[r2SCAN+rVV10] isolated Mo adatom on Cu(111) with 25% Ge in the top layer (remark: the added element's arrangement is assumed): nearest Cu neighbor distance in the transition-state geometry of the most favorable hop = 2.54 Å, height h at the TS of the most favorable hop, above the top atom of the clean surface = 1.92 Å, q_Bader at the saddle point of the easiest hop = 0.45 e, magnitude of the adatom's Hirshfeld spin moment at the transition state of the lowest-barrier hop = 4.30 Bohr magnetons
[RPBE on r2SCAN+rVV10 geometries] Ta adatom on a free-standing GaS monolayer containing a single top-layer S vacancy (remark: not checked against measurements; the top is a crossing of two electronic states; assumes that the spin changes freely): penetration barrier through the sheet from the most stable site = 3.78 eV
[LDA on r2SCAN+rVV10 geometries] 180° wall between polar domains on the (101̄0) plane of wurtzite GaN, IDB* model of the zigzag inversion domain boundary, ε11 = ε22 = +2% (3 = polar axis) (remark: not checked against measurements): domain wall energy per unit area = 308.3 mJ/m², activation energy per unit area for moving the entire domain wall one step = 483.4 mJ/m²
[DFT (r2SCAN)] ordered Hf₀.₅Zr₀.₅O₂ (Pc, monoclinic), F–C complex (FO–CO), polar orthorhombic polymorph, Hf/Zr ordered on alternate (001) planes, net charge -3, on O sites with coordination shells [2 Hf at 2.12–2.24 Å + 2 Zr at 2.15–2.26 Å] and [2 Hf at 2.04–2.13 Å + 1 Zr at 2.17 Å] (remark: such values missed their lab check, which had only other elements; the frozen core may make Hf's shifts 10 to 20% too large): initial-state Hf 4f core-level binding energy shift relative to the pristine crystal for an atom 1.5 Å from the defect center = -0.84 eV, initial-state Hf 4f core-level binding energy shift relative to the pristine crystal for an atom 2.4 Å from the defect center = -0.94 eV, initial-state Hf 4f core-level binding energy shift relative to the pristine crystal for an atom 3.0 Å from the defect center = -0.02 eV, initial-state Hf 4f core-level binding energy shift relative to the pristine crystal for an atom 5.1 Å from the defect center = -0.95 eV
[DFT (r2SCAN)] ferroelectric orthorhombic hafnia, Sc–C complex (ScHf–CO), charge state -1, 3-fold coordinated O site, C1 symmetry (remark: the structure may be metastable in r2SCAN): C–O bond length at the defect = 1.549 Å, total spin moment m_spin = 0 Bohr magnetons
[HSE06-D3(BJ)//r2SCAN+rVV10] non-crystalline Al₂O₃ with 7.2 F atoms per square nanometre, reaction Al* + 3 F* + CH4(g) → Al vacancy + AlF2(CH3)(g) + HF(g) at a top Al atom (originally bonded to 2 O and 2 F), lateral cell area of 1.11 nm² (remark: r2SCAN+rVV10 missed its lab check on which materials etch; one patch of a glass that a learned potential made; the surface is metastable, as it has a lower form): total reaction energy per atom removed = 4.84 eV
[r2SCAN+rVV10] amorphous SiO₂ (4.1 OH/nm²), etch step (*O)2SiF2 + HF(g) + NH3(g) → (*O)SiF3 + *OH + NH3(g) (HF breaking the Si-O back bond, with NH3 as the proton's relay), reactant-state bonds at one Si centre: r(Si–F) = 1.58/1.58 Å, r(Si–O) = 1.59/1.61 Å, cell area = 1.45 nm² (remark: one patch of a glass that a learned potential made; one site of one small amorphous model; the reference surface relaxed to a lower form; the saddle covers only a later part of the step; the surface is metastable, as it has a lower form): ω_imag at the TS, lower bound on its absolute value = 79 cm⁻¹
[r2SCAN on r2SCAN+rVV10 geometries] adsorbate-free Mo(110), Cl atom (bonded to Mo, and to 3 Mo of the surface; one of 2 alike) of intact adsorbed MoCl5, adsorbed at an areal density of 0.89/nm² (remark: may be in another magnetic state; at best metastable, as a reacted form is lower): net Bader charge of the chlorine atom in the ground state = -0.62 e, Bader atomic charge q(Cl) in the core-hole final state, hole charge counted = -0.10 e, Bader electrons gained by the adsorbate upon core-hole creation (overestimates the charge transfer) = 0.62
[rev-vdW-DF2] the reaction cyclo[CH(O)CH2CH2CHCHCH]* → cyclo[CCHCH(O)CH2CH2CH]* + H* on Ru(0001) (remark: not checked against measurements): ΔE_rxn (species adsorbed separately) = 0.04 eV
[PBEsol ΔSCF on r2SCAN+rVV10 geometries] amorphous Si3N4 with 4.3 NH2 and 4.3 NH per nm², C atom (bonded to 3 H and N; one of 2 alike) of intact adsorbed HNMe2, coverage 0.86 per nm² (remark: not checked against measurements; one small patch, and a learned potential made the glass; the surface is metastable, as it has a lower form): core-level C 1s binding-energy shift (relative to C bonded to 3 H and N in gaseous HNMe2) = -1.42 eV
[r2SCAN+rVV10] HNMe2 adsorbed on Si(100)-(2×1), with one OH and one H on each dimer, and every OH on the same side of the row, non-dissociative adsorption, θ = 0.85 nm⁻²: adsorbate net charge from Bader analysis = 0.09 e, vacuum level shift upon adsorption = -0.41 eV
[B3LYP-D4/C-PCM] third transition state in the aqueous cleavage of the Si-O bond of Si(OSiH3)2(NH2)-OSiH3 (a cluster model of silicon oxynitride) by H3PO4, 3 further explicit waters, etchant at 1 mol/L, associative path; at this point: 3 H transfers: interatomic distance r(Si-O) for the bond to the departing group = 1.714 Å, magnitude of the unstable-mode frequency = 491 cm⁻¹
[transition-state theory on rev-vdW-DF2//r2SCAN+rVV10 (no better than guessing on published processes)] bare TiN(100) versus amorphous SiO₂ with 4.1 OH per nm², initial uptake of MoOF4 after the inhibitor aniline (100 Pa; a full layer wherever it stays), precursor gas at 10 Pa (remark: this method missed its lab check on sticking probabilities; first steps on ideal surfaces, not a film's selectivity; one patch of a glass that a learned potential made; the slab has a lower form; this approach missed its lab check on selectivity; uptake on TiN(100) is rough): log₁₀(r(TiN(100))/r(SiO₂)), T = 250 °C = -11.6, log₁₀(r(TiN(100))/r(SiO₂)), T = 400 °C = -8.9, log₁₀(r(TiN(100))/r(SiO₂)), T = 550 °C = -7.1
[DFT-PBEsol] polar Pca2₁ ZrO₂ containing Sr on 3.12% of cation sites together with compensating O-site vacancies on 1.56% of O sites, biaxially strained (0%) (001) film, single Zr₃₁SrO₆₃ SQS, coherent polarization reversal through the tetragonal structure (remark: not checked against measurements): polarisation switching barrier = 37.1 meV per formula unit, energy of the polarization-reversed state with respect to the starting state, for a fixed dopant arrangement = 22.6 meV per formula unit, switched charge density along c divided by two (Ps) = 48.9 μC/cm²
[r2SCAN + SOC + Boltzmann transport with a constant mean free path] SnGaCa (P6₃/mmc, hexagonal), r²SCAN geometry (remark: the same calculation in r2SCAN missed its lab check; a component's sign depends on the scattering that is assumed): ordinary low-field Hall coefficient RH for B ∥ a at 295 K (negative for electrons) = -35.4 ×10⁻¹⁰ m³/C, low-field ordinary Hall coefficient RH at 295 K for B ∥ c = -27.0 ×10⁻¹⁰ m³/C, ordinary Hall effect (OHE) coefficient averaged over orientations at 295 K (weak field, negative for electrons) = -32.6 ×10⁻¹⁰ m³/C
[DFT (r2SCAN)] InGaZnO₄ in the amorphous state, Ga atom (bonded to 4 O at 1.81 to 1.85 Å), quenched sample no. 6, free of defects (remark: such values missed their lab check; a learned potential made the glass): ⁷¹Ga quadrupole coupling C_Q (eQV_zz/h) = 8.2 MHz, asymmetry parameter η of the electric field gradient tensor = 0.81